Formula & Symmetry & System & Theory & Remark & Result \\
\hline
orthorhombic intermetallic CsKCdSn & Amm2 & neutral interstitial potassium, 32-atom host supercell & HSE06 & - & calculated largest energy gap near the Fermi level 0.502 eV; calculated energy gap between occupied and unoccupied states 0.000 eV \\
monoclinic intermetallic Ir$_{2}$Pt$_{2}$Ni & C2/m & - & PBEsol & - & magnetic moment 0.06 μB/atom \\
Sc3SiN & P4/mbm & (100) surface, 6.0 Å film & HSE06 & doubtful: it includes the strain energy of another functional's geometry & E$_{surf}$ 1.38 J m-2 \\
tetragonal TiV$_{2}$N (titanium vanadium nitride) & P4/nmm & neutral nitrogen vacancy, 32-atom host supercell & r2SCAN & - & average nearest-neighbor outward relaxation at the defect site 0.031 Å; largest displacement magnitude among host-lattice atoms 0.126 Å \\
rhombohedral Cd$_{5}$S$_{4}$Se & R-3m & - & MACE-MPA-0 (machine-learned potential) & - & elastic tensor component C$_{44}$ 30.52 GPa; Voigt-Reuss-Hill Poisson ratio ν$_{VRH}$ 0.311; polycrystalline longitudinal elastic wave velocity v$_{l}$ 4.234 km/s; v$_{t}$ (polycrystal) 2.219 km/s; Debye temperature from elastic constants 266.0 K \\
tetragonal intermetallic Mg$_{3}$Au$_{4}$Zn & P4/mmm & (110)-oriented surface, film 11.5 angstroms in thickness & r2SCAN+SOC & - & work function φ 4.31 eV \\
tetragonal intermetallic TiRhCo$_{2}$ & P4/mmm & iridium-on-rhodium substitution, 1-in-8 replacement & r2SCAN+rVV10 & doubtful: a missing or small moment may come from starting with too little spin, or none & substitutional energy -0.31 eV \\
rhombohedral Mg$_{2}$InCr$_{3}$S$_{8}$ (magnesium indium chromium sulfide) & R-3m & - & LDA & not the ground state & max. atomic spin moment m$_{s}$ 3.246 μ_B \\
trigonal intermetallic PtAuGa$_{2}$ & P-3m1 & - & MACE-MPA-0 (machine-learned potential) & - & compression modulus 92 GPa \\
tetragonal Zr$_{4}$TiN$_{5}$ (zirconium titanium nitride) & I4/m & (110)-oriented surface, film 5.0 angstroms in thickness & r2SCAN+SOC & doubtful: it includes the strain energy of another functional's geometry & E$_{surf}$ 2.31 J m-2 \\
monoclinic ZrPtSe$_{4}$ (zirconium platinum selenide) & C2/m & nanosheet, 1-layer & EV93 & - & VBM depth below vacuum 4.95 eV \\
orthorhombic CdZn$_{2}$Te$_{3}$ (cadmium zinc telluride) & C222$_{1}$ & mercury-on-zinc substitution (site 2 of 2), 1-in-8 replacement & evGW0@r2SCAN & - & calculated largest energy gap near the Fermi level 1.740 eV; calculated energy gap between occupied and unoccupied states 1.740 eV \\
monoclinic CuAlSeS & Cc & - & r2SCAN & - & Debye temperature from elastic constants 352.8 K \\
monoclinic Ni$_{4}$Au$_{2}$Si$_{7}$ (nickel gold silicide) & C2/m & (001)-oriented surface, film 22.4 angstroms in thickness & PBEsol & - & work function φ 4.94 eV \\
rhombohedral Zr$_{4}$CuC$_{2}$N & R-3m & (11-20)-oriented surface, film 6.6 angstroms in thickness & HISS & doubtful: it includes the strain energy of another functional's geometry & E$_{surf}$ 2.63 J m-2 \\
CrCo2Ni9 & P4/mmm & W substituting for Cr, 1 in 4 & PBEsol & - & average DOS within approximately ±0.4 eV of the Fermi level 1.369 states/eV per atom; spin polarization ratio near the Fermi energy -40.03 %; net magnetic moment of the simulation cell (spin only) 35.46 μ_B; max. atomic spin moment m$_{s}$ 1.794 μ_B \\